Simulation summary

When Sr₂Bi₃ (space group #71) is calculated with WC, the electronic DOS in a window of about ±0.2 eV centered on the Fermi energy is 0.478 states/eV per atom.

When Ti₃Ru₂Cu (space group #123) is calculated with HSE06 hybrid DFT (remark: doubtful: it includes the strain energy of another functional's geometry), the ΔEf is -0.6 eV/atom.